harmonic transition-state theory on r2SCAN+rVV10//rev-vdW-DF2 predicts that the reaction cyclo[C(CC)CCCHCHCH]* → cyclo[C(C)CCCHCHCH]* + C* on Ru(10-15) (remark: the same calculation in rev-vdW-DF2 missed its lab check on barriers) has a log10 of the forward rate constant in s⁻¹ (200 °C) of -2.5, a log10 of the forward rate constant in s⁻¹ (300 °C) of 0.3, a log10 of the forward rate constant in s⁻¹ (400 °C) of 2.2 and a log10 of the backward rate constant in s⁻¹ (300 °C, per site at unit coverages) of -1.9.
harmonic transition-state theory on optB88-vdW//rev-vdW-DF2 gives the reaction MoCl4* + BH2* → MoCl3* + BH2Cl* on Mo(321) (remark: the same calculation in rev-vdW-DF2 missed its lab check on barriers; the barrier may be too low, as DFT didn't follow the whole path; a much lower path may exist; only an estimate, as no saddle converged; a reactant or product has no intact minimum) a log10 of the forward rate constant in s⁻¹ (200 °C, per site at unit coverages) of -8.6, a log10 of the forward rate constant in s⁻¹ (300 °C, per site at unit coverages) of -4.9 and a log10 of the forward rate constant in s⁻¹ (400 °C, per site at unit coverages) of -2.3.